Crystal  Space group  Functional  Computed VBM–CBM gap [eV]
Rb2MgCdF6  Fm-3m, #225  TPSSh  6.49